Computed values

Within PBEsol, Ir2ZnAl (P42/mmc, no. 131) is found to have a volume of 13.3 Å³/atom.
monteponite (CdO) (under biaxial strain of -2% in the (001) plane) was studied in revTPSS, where its density of states within about 0.2 eV of the Fermi level equals 0.141 states/eV per atom, its energy relative to the unstrained cell equals 8.540 meV/atom and its mean in-plane stress, positive in tension equals -5.381 GPa.
Pb7SnSe8 (Fm-3m) (+1% biaxial strain in the (001) plane) was studied in r²SCAN, where its volume equals 29.7 Å³/atom.
Within PBEsol, Ti15Cd6Bi2As (Fmmm, no. 69) is found to have a formation energy of -0.16 eV/atom.
Within PBEsol, SrCaSn2O6 (P4/mmm, no. 123) is found to have a formation energy of -2.25 eV/atom.
Within optB86b-vdW, InScZnO4 (R3m) (-2% biaxial strain in the (0001) plane) is found to have a calculated smallest direct gap of 1.879 eV.
K2CdTiO4 (I-4, no. 82) was studied in evGW0@PBEsol (remark: doubtful: differences from other cells or methods may come from unequal k-meshes, smearings or other settings), where its calculated smallest direct gap equals 5.255 eV.
Ti2CuAl2 (R3m, no. 160) (-2% axial strain in the [0001] direction) was studied in PBEsol, where its calculated band gap equals 0.00 eV.
Within PBEsol, Sc2NiPd (P4/mmm, no. 123) is found to have a formation energy of -0.70 eV/atom.
PdGa5 (I4/mcm, no. 140) ([110]–[001] shear strain: +6.75%) was studied in MVS, where its density of states within about 0.4 eV of the Fermi level equals 0.244 states/eV per atom.
Ag2CuGeSe4 (I-4, no. 82) was studied in SevenNet-l3i5 (machine-learned potential), where its lowest optical phonon at the zone centre (negative if imaginary) equals 24.44 cm⁻¹.
BaMoSe3 (P63/mmc, no. 194) (pressurized to 1 GPa) was studied in PBEsol, where its volume equals 24.3 Å³/atom.
Within r²SCAN, Mo3Au (Pm-3n, no. 223) is found to have a density of states within about 0.2 eV of the Fermi level of 0.663 states/eV per atom.
Ag (Fm-3m, no. 225) (+1.5% biaxial strain in (111), no Poisson relaxation) was studied in LDA, where its density of states within about 0.2 eV of the Fermi level equals 0.261 states/eV per atom, its mean Fermi velocity equals 14.32 10⁵ m/s, its energy relative to the unstrained cell equals 6.625 meV/atom and its mean in-plane stress, positive in tension equals 4.150 GPa.
AuZn5 (Cmmm) was studied in MACE-MPA-0 (machine-learned potential), where its bulk modulus equals 82 GPa.
Pb3GeSe4 (I4/mmm) was studied in PBEsol (remark: without LO-TO splitting), where its highest zone-center phonon frequency equals 145 cm-1.
As measured, unstrained SiO2 (quartz, P3121) has a band gap of 9.0 eV (approximate). α-quartz SiO2 (P3221) (+2.4% shear strain between [11-20] and [0001]) was studied in PBEsol, where its calculated band gap equals 5.66 eV.
Within LAK, RuCo3Si8 (Cmmm, no. 65) is found to have a density of states within about 0.4 eV of the Fermi level of 0.378 states/eV per atom.
In2Ga2STe5 (Cm, no. 8) (under biaxial strain of +1.5% in the (100) plane) was studied in r²SCAN, where its volume equals 33.8 Å³/atom.
Within r²SCAN, Al3BiTe2 (I4/mmm, no. 139) is found to have a density of states within about 0.2 eV of the Fermi level of 0.295 states/eV per atom.
Within r²SCAN, LiAgAl2Sn2Se8 (Imm2, no. 44) (+0.5% axial strain in the [001] direction) is found to have a longest distance from Ag to its first shell of neighbours of 2.614 Å and a mean transverse strain of -0.191 %.
Mn2PdNi6 (C2/m, no. 12) was studied in PBEsol+DMFT, where its largest lasting moment of a d shell in the paramagnet equals 3.602 μB and its largest instantaneous moment of a d shell equals 3.747 μB.
Within N12-SX, LaMnNP (P4/nmm, no. 129) is found to have a calculated band gap of 0.00 eV.
Ca2AlCrF10 (P-1) (at 6 GPa) was studied in HSE06, where its net magnetic moment equals 0.21 μB/atom.